DFT results

Formula, Space group, Case, Theory, Remark, Result
LaYMg5Cd, P4/mmm, -, GAM, -, cell volume per atom 25 A^3/atom
(10-10) ScRh4Ga3 surface, R-3m, 5.0-Å-thick slab, HSE06, doubtful: it includes the strain energy of another functional's geometry, E_surf 2.0 J m-2